formula; symmetry; system; method; remark; result
Al3BP3Sb; P3m1; at 6 gigapascals; r2SCAN; -; volume 18.9 Å³ per atom
CdHg3ZnS5; R3m; at 0.5 gigapascals; Stillinger-Weber (force field); -; lowest optical phonon at the zone centre (negative if imaginary) 35.51 cm⁻¹
CuNb2Sb3; P-4m2; uniaxial strain ε = +1.5% along [001]; vdW-DF2; without LO-TO splitting; highest zone-center phonon 181 cm⁻¹
CdHg3Se4; P-43m; -; HSE06; -; calculated band gap 0.25 eV
BaCaZnTe3; Cmcm; -; PET-OMat-S (machine-learned potential); -; lowest optical phonon at the zone centre (negative if imaginary) 24.84 cm⁻¹
SrO4 (strontium superoxide); C2/c; -; HSE06; doubtful; calculated smallest direct gap 0.662 eV
HfIr5Al4; P4/mmm; -; optB88-vdW; doubtful: it includes the strain energy of another functional's geometry; formation energy -0.98 eV per atom
Al3Y2GaN6; P-6m2; -; MACE-MPA-0 (machine-learned potential); -; formation energy -0.97 eV per atom
SrCa2SSe2; Immm; under biaxial strain of -3.6% in the (001) plane, other dimensions fixed; LDA; -; "energy relative to the unstrained cell 30.98 meV/atom; mean in-plane stress, positive in tension -6.023 GPa"
SrBeSbH; P3m1; -3% uniaxial strain along [0001]; r2SCAN+rVV10; -; "energy relative to the unstrained cell 4.387 meV/atom; uniaxial stress, positive in tension -2.405 GPa"
MgTlO6Cl; P312; -; HSE06; doubtful; calculated smallest direct gap 1.448 eV
Ba2ZrTiO6; Fm-3m; +1.5% uniaxial strain along [111]; r2SCAN; -; volume 13.8 Å³ per atom
MgGeN2 (magnesium germanium nitride); R3m; -; PBEsol; -; bulk modulus 138 GPa
Mg2BN2Br; C2/c; -; LAK; -; volume 15.6 Å³ per atom
CsRbCaFI3; Imm2; -; HSE06+BSE; -; refractive index at 589 nm with excitons 1.975
ZrTa3Nb4; P4/mmm; -; HISS; -; density of states within about 0.2 eV of the Fermi level 1.200 states/eV per atom
Hg2Pd3; C2/m; -; PBEsol; without LO-TO splitting; highest zone-center phonon 174 cm⁻¹
CaSnO3 (calcium stannate); R-3; [11-20] axis strained by -3%, remaining dimensions unchanged; rigid-ion Morse (force field); -; lowest optical phonon at the zone centre (negative if imaginary) 179.8 cm⁻¹
Co3AsTe4; I-42m; -; r2SCAN; doubtful: the run may have ended in a false, metastable or unconverged electronic or spin state; "density 5.727 g/cm³; mean distance to the nearest neighbour 2.590 Å; lattice constant a 6.065 Å; lattice constant c 12.01 Å; mean distance from the Co site to its 4 nearest neighbours 2.569 Å"
Ti2CuAl9; P-3m1; -; LDA; -; volume 14.9 Å³ per atom
PbSi3CGe3; R3m; -; PET-OMat-S (machine-learned potential); -; lowest optical phonon at the zone centre (negative if imaginary) 49.49 cm⁻¹
LiSn2I5; C2; -; SevenNet-0 (machine-learned potential); -; volume 41.4 Å³ per atom
LiRuAs; P-62m; -; HSE06; -; calculated band gap 0.00 eV
HfRh2Zn; Pmmm; -; PBEsol+DMFT; -; "largest lasting moment of a d shell in the paramagnet 0.050 μB; largest instantaneous moment of a d shell 1.163 μB; mass enhancement of the quasiparticles 1.075"